| Formula | Symmetry | Case | Functional | Strain averaged over the two transverse directions [%] |
|---|---|---|---|---|
| Mo2W5N7 | P-6m2, No. 187 | uniaxial strain ε = +1% along [0001] | r2SCAN | -0.306 |
| AgCrSSe | R3m | +0.5% uniaxial strain along [0001] | PBEsol | -0.224 |